Computed values

Within r2SCAN+rVV10, octafluorocyclobutane adsorbed on Si(100)-(2×1), with one F on each dimer atom (not dissociated, surface concentration 0.85E14 cm-2) is found to have a closest-contact distance between adsorbate C and surface F atoms not bonded to each other of 2.82 Å and a largest Δr(C–F) upon adsorption of 0.015 Å.